Y6PS5 [No. 12]
functional: r2SCAN meta-GGA
formation enthalpy: -2.2 eV per atom

AlRuTi6 [No. 12]
functional: r2SCAN meta-GGA
remark: metallic, and in good metals electrons carry most of the heat
Pugh ratio (K/G): 1.99
longitudinal sound velocity: 6.36 km/s
shear wave velocity: 3.49 km/s
average acoustic velocity: 3.89 km/s
Debye temp.: 458 K
minimum lattice thermal conductivity: 1.2 W m-1 K-1

Ga2CuRh [No. 67]
functional: r2SCAN meta-GGA
electronic density of states at the Fermi level N(EF): 0.11 per eV per atom

SrNb2Ir2 [I4/mmm]
functional: r2SCAN meta-GGA
reflectance at 450 nm: 48 %
reflectance at 550 nm: 43 %
reflectance at 633 nm: 43 %
reflectance at 650 nm: 43 %

CuK2Cs4Si2O8 [No. 136]
functional: r²SCAN+U
Si 3p orbital occupancy per atom: 0.9
DOS-weighted average of E − E_VBM over occupied Si 3p states: -3.65 eV
O 2p orbital occupancy per atom: 5.2
DOS-weighted average of E − E_VBM over occupied O 2p states: -2.29 eV

Sr2Pd4CuSb3 [P-4m2]
functional: r2SCAN meta-GGA
average net Bader charge per Sr atom: 1.43 e
average net Bader charge per Pd atom: -0.66 e
average net Bader charge per Cu atom: 0.03 e
average net Bader charge per Sb atom: -0.08 e

Rb3Pd2O6 [R-3]
functional: r2SCAN meta-GGA
electric field gradient (EFG) Vzz at rubidium nuclei: -6.15 ×10²¹ V/m²
EFG asymmetry parameter η at the Rb site: 0.95
magnitude of e²qQ/h at the Rb site: 19.8 MHz
frequency of the uppermost Rb NQR line: 11.3 MHz

Pu2K3O7 [No. 36]
functional: r²SCAN+U
computed smallest direct band-gap energy Eg,dir: 1.41 eV
bandgap calculated with spin–orbit coupling (SOC): 1.16 eV